r²SCAN run on TaAl3 in I4/mmm, D022 structure, in tension along [111], other stresses relaxed (remark: past the first instability in r2SCAN) finished: effective elastic modulus of the slowest sound wave at tensile strain ε = 15% = 15.6 GPa, effective elastic modulus of the slowest sound wave at tensile strain ε = 17.5% = 4.9 GPa
r²SCAN run on lithium tantalate in R3c, structure type LiNbO3, equal biaxial tensile strain parallel to (11-20), stress-free along the normal (remark: past the first instability in r2SCAN) finished: stiffness of the softest long-wavelength acoustic mode at 8% biaxial strain = -15.0 GPa, stiffness of the softest long-wavelength acoustic mode at 12% biaxial strain = -49.4 GPa